Within DFT-r2SCAN, tetragonal Ru₃Si(100) surface (space group P4/mmm) (top layer half a plane of Ru, then RuSi) is found to have an outward shift δz of outer Ru atoms with respect to mid-slab of -0.19 Å.